Computed values

crystal, system, theory, remark, ΔE_ads for the molecularly adsorbed state (negative = stable) [eV]
"TiN (100), bare", "bis(ethylcyclopentadienyl)ruthenium adsorbed on a full inhibitor layer of pyrrole (bound by pyrrole → C4H4N* + ½ H2; 3.9 per nm²), 1.78 nm² cell", rev-vdW-DF2//r2SCAN+rVV10, "not checked against measurements; the inhibitors move aside, over an unknown barrier", -0.41